{"compound": "rhombohedral PdNiF6", "space_group": "R-3, no. 148", "system": "Ni-site Pt (Pt_Ni), 1 of 4 replaced", "method": "LDA", "total magnetic moment per cell [Bohr magnetons]": 4, "highest spin moment of any atom [Bohr magnetons]": 1.551}
{"compound": "tetragonal Ca3Zn2Ga", "space_group": "P4/mmm, no. 123", "system": "(110)-oriented surface, 7.6 Å thin film", "method": "LDA", "remark": "doubtful", "electronic DOS in a window of about ±0.2 eV centered on the Fermi energy [states/eV per atom]": 0.757}
{"compound": "monoclinic LaPd4Zn7Ga", "space_group": "Cm, no. 8", "system": "small pair separation", "method": "HSE06", "remark": "doubtful: the cells may differ in a second way, such as a distortion that only some of them made, so their differences needn't come from the stated change", "electronic DOS in a window of about ±0.4 eV centered on the Fermi energy [states/eV per atom]": 0.373}
{"compound": "Sr4SbBr5", "space_group": "C2/m", "system": "(100) surface, 9.2 Å film", "method": "optB86b-vdW", "remark": "doubtful: it includes the strain energy of another functional's geometry", "surface formation energy [J m⁻²]": 0.24}
{"compound": "MgNiO3", "space_group": "Pnma", "method": "SevenNet-0 (machine-learned potential)", "compression modulus [GPa]": 108}
{"compound": "TeS", "space_group": "C2", "method": "r2SCAN+D3(BJ)", "theoretical E_gap [eV]": 0.87}
{"compound": "monoclinic Cs2CaCd2S4", "space_group": "C2/m, no. 12", "system": "(010)-oriented surface, 6.3 Å thin film", "method": "HSE12", "remark": "doubtful: the cell's symmetry or starting geometry may have kept it from a lower structure", "ionization energy [eV]": 4.40}
{"compound": "rhombohedral Cs3TeO3F3", "space_group": "R3, no. 146", "system": "F-site Cl (Cl_F), 1 of 9 replaced", "method": "MS-B86bl", "remark": "doubtful: it includes the strain energy of another functional's geometry", "ΔE_sub [eV]": 1.83}
{"compound": "SrTeSe", "space_group": "Cc", "method": "r2SCAN+D3(BJ)", "remark": "doubtful: it includes the strain energy of another functional's geometry", "alloy formation enthalpy from the C2/c parent compounds SrSe2 and SrTe2 [meV atom⁻¹]": 20.27}
{"compound": "Zr2Ta2AlC3", "space_group": "P3m1", "method": "GGA-PBEsol", "electronic DOS in a window of about ±0.4 eV centered on the Fermi energy [states/eV per atom]": 0.341}
{"compound": "triclinic Fe3Pt2Ni2", "space_group": "P-1, no. 2", "method": "HSE06", "theoretical E_gap [eV]": 0.00}
{"compound": "monoclinic RbInP", "space_group": "C2/m, no. 12", "system": "(010)-oriented surface, 8.3 Å thin film", "method": "optB88-vdW", "ionization energy [eV]": 2.79}
{"compound": "Ba3In4Ge2", "space_group": "C2/m", "system": "neutral In vacancy (next to 1 Ge and 2 In), 27-atom cell", "method": "GGA-PBEsol", "mean radial displacement of the defect's first coordination shell (positive outward) [Å]": -0.034, "maximum host-atom displacement [Å]": 0.319}
{"compound": "tetragonal HfRuPtSi2", "space_group": "I-4m2, no. 119", "system": "Pt-site Cu (Cu_Pt), 1 of 5 replaced", "method": "HISS", "electronic DOS in a window of about ±0.4 eV centered on the Fermi energy [states/eV per atom]": 0.289}
{"compound": "monoclinic SnGe4Se4Te", "space_group": "Cm, no. 8", "system": "neutral vacant Ge site (Va_Ge) (site 4 of 4), pure-element reservoirs, 30-atom supercell", "method": "PET-OMAD-S (machine-learned potential)", "energy of formation [eV]": 0.15}
{"compound": "rhombohedral W4Mo3", "space_group": "R3m, no. 160", "system": "(11-20)-oriented surface, 8.9 Å thin film", "method": "HSE06", "electronic DOS in a window of about ±0.2 eV centered on the Fermi energy [states/eV per atom]": 0.591}